According to LAK, a neutral Mo_{W} center (site 2 of 2) in W2MoN3 (space group Amm2, orthorhombic) (30-atom cell) has a mean density of states in a window of roughly ±0.4 eV centred on EF of 0.532 states/eV per atom. At the DFT-LDA level, Pt6SiGe2 (space group P-6) shows a mean density of states in a window of roughly ±0.4 eV centred on EF of 0.214 states/eV per atom. According to r2SCAN meta-GGA, MnNiCo2Pd12 (space group I4/mmm, tetragonal) has a mean density of states in a window of roughly ±0.4 eV centred on EF of 0.932 states/eV per atom, a spin polarisation of the electronic states near the Fermi level of -44.84 % and a maximum spin magnetic moment on a single atom of 4.065 μ_B. At the r2SCAN meta-GGA level, orthorhombic Ni2Ge shows a mean density of states in a window of roughly ±0.4 eV centred on EF of 0.445 states/eV per atom. At the r2SCAN+rVV10 level, La10Sn6ICl (space group P-31m) shows a mean density of states in a window of roughly ±0.4 eV centred on EF of 0.761 states/eV per atom. At the r2SCAN meta-GGA level, an In_{Ag} center in AgCuAl2 (space group Pmm2, orthorhombic) (25% In) shows a mean density of states in a window of roughly ±0.4 eV centred on EF of 0.308 states/eV per atom. According to SCAN, a neutral Ir vacancy in LiIrGa2 (space group I4/mmm) (under +1.5% of biaxial strain in the (001) plane, 32-atom cell) has a mean density of states in a window of roughly ±0.4 eV centred on EF of 0.381 states/eV per atom. At the DFT (PBEsol) level, La2CuAl7 (space group P4mm) shows a mean density of states in a window of roughly ±0.4 eV centred on EF of 0.395 states/eV per atom. At the r2SCAN meta-GGA level, Ni substituting for Ir in Al2Ir (space group P4/mmm) (1 in 8) shows a mean density of states in a window of roughly ±0.4 eV centred on EF of 0.303 states/eV per atom. According to r2SCAN meta-GGA, a neutral V_{Ru} center in RuIn2 (space group Fddd, orthorhombic) (24-atom cell) has a mean density of states in a window of roughly ±0.4 eV centred on EF of 0.276 states/eV per atom. At the DFT-LDA level, hcp La (space group P63/mmc) shows a mean density of states in a window of roughly ±0.4 eV centred on EF of 1.885 states/eV per atom. At the DFT (PBEsol) level, Ge substituting for Sn in Zr2CSn MAX phase (space group P63/mmc) (25% Ge) shows a mean density of states in a window of roughly ±0.4 eV centred on EF of 0.377 states/eV per atom. At the DFT (PBEsol) level, a neutral Cr_{Ta} center in CrTaO4 (space group Cmmm, orthorhombic) (24-atom cell) shows a mean density of states in a window of roughly ±0.4 eV centred on EF of 0.227 states/eV per atom, a spin polarisation of the electronic states near the Fermi level of 99.72 %, a total spin magnetic moment of the cell of 13 μ_B and a maximum spin magnetic moment on a single atom of 2.545 μ_B. At the DFT (PBEsol) level, Au4In4SnSb3 (space group Amm2, orthorhombic) shows a mean density of states in a window of roughly ±0.4 eV centred on EF of 0.390 states/eV per atom. At the DFT (PBEsol) level, As substituting for Sn in SnGe5 (space group C2/m) (16.7% As) shows a mean density of states in a window of roughly ±0.4 eV centred on EF of 0.123 states/eV per atom. According to r2SCAN meta-GGA, a neutral V_{Mo} center in MoCrAl (space group I4mm, tetragonal) (27-atom cell) has a mean density of states in a window of roughly ±0.4 eV centred on EF of 0.567 states/eV per atom, a spin polarisation of the electronic states near the Fermi level of 17.23 %, a total spin magnetic moment of the cell of 10.53 μ_B and a maximum spin magnetic moment on a single atom of 2.066 μ_B. At the DFT (PBE) level, a Pt_{Au} center in LaAuAl3 (space group I4mm, tetragonal) (1 in 5) shows a mean density of states in a window of roughly ±0.4 eV centred on EF of 0.329 states/eV per atom. According to optB88-vdW, Pt3Li2 (space group C2/m) (remark: doubtful) has a mean density of states in a window of roughly ±0.4 eV centred on EF of 0.445 states/eV per atom. According to DFT (PBE), a sheet of TiSSe has a mean density of states in a window of roughly ±0.4 eV centred on EF of 0.259 states/eV per atom. According to DFT (PBEsol), a Pd_{Rh} center in RhPt2 (space group P-3m1, trigonal) (under +1.5% of biaxial strain in the (0001) plane ({111} on the underlying cubic axes), 25% Pd) has a mean density of states in a window of roughly ±0.4 eV centred on EF of 1.658 states/eV per atom. At the r2SCAN meta-GGA level, N substituting for O (site 4 of 5) in HfWO5 (space group Pm) (10% N) (remark: doubtful) shows a mean density of states in a window of roughly ±0.4 eV centred on EF of 0.197 states/eV per atom. At the DFT (PBE) level, P substituting for C in GeSiCSn (space group R3m) (1 in 7) (remark: doubtful) shows a mean density of states in a window of roughly ±0.4 eV centred on EF of 0.139 states/eV per atom. At the DFT (PBEsol) level, an O_{N} center in TaNbCN (space group P3m1, trigonal) (1 in 9) shows a mean density of states in a window of roughly ±0.4 eV centred on EF of 0.462 states/eV per atom. At the DFT (PBE) level, a P_{C} center (next to 1 Si and 3 V) in VSiC2 (space group P3m1, trigonal) (5.56% P) shows a mean density of states in a window of roughly ±0.4 eV centred on EF of 0.502 states/eV per atom, a total spin magnetic moment of the cell of 0.002 μ_B and a maximum spin magnetic moment on a single atom of 0.000 μ_B.